Computed values

## cubic CsO4Cl (space group #216), (110) surface, 5.7 Å thick
PBE results
remark: doubtful: the cells may differ in a second way, such as a distortion that only some of them made, so their differences needn't come from the stated change
nearest-neighbor distance averaged over all atoms: 1.748 Å
vertical distance between the film's topmost and bottommost nuclei: 4.832 Å

## AuAg2 (space group P-3m1), (0001) surface, 21.7 Å film
PBE results
nearest-neighbor distance averaged over all atoms: 2.919 Å
vertical distance between the film's topmost and bottommost nuclei: 19.07 Å
shortest interatomic distance: 2.902 Å

## HfNiSi (space group #216), (110) surface, 6.1 Å thick
PBEsol results
nearest-neighbor distance averaged over all atoms: 2.392 Å
vertical distance between the film's topmost and bottommost nuclei: 4.135 Å
shortest interatomic distance: 2.358 Å

## CaCdF4 (space group R-3m), (11-20) surface, 7.6 Å film
PBEsol results
nearest-neighbor distance averaged over all atoms: 2.260 Å
vertical distance between the film's topmost and bottommost nuclei: 5.804 Å
shortest interatomic distance: 2.220 Å

## WC-type tantalum(IV) carbide, (11-20) surface, 7.6 Å thick
PBEsol results
nearest-neighbor distance averaged over all atoms: 2.138 Å
vertical distance between the film's topmost and bottommost nuclei: 5.807 Å
shortest interatomic distance: 2.037 Å

## W2CoPtP2 (space group #31), (100) surface, 7.9 Å thick
PBE results
nearest-neighbor distance averaged over all atoms: 2.334 Å
vertical distance between the film's topmost and bottommost nuclei: 6.582 Å
shortest interatomic distance: 2.185 Å

## CaF2 (space group Pnma), (010) surface, 8.9 Å film
PBEsol results
nearest-neighbor distance averaged over all atoms: 2.241 Å
vertical distance between the film's topmost and bottommost nuclei: 7.946 Å
shortest interatomic distance: 2.193 Å

## MgO (magnesium monoxide) (space group #216), (110) surface, 4.9 Å thick
PBE results
nearest-neighbor distance averaged over all atoms: 1.920 Å
vertical distance between the film's topmost and bottommost nuclei: 3.169 Å
shortest interatomic distance: 1.888 Å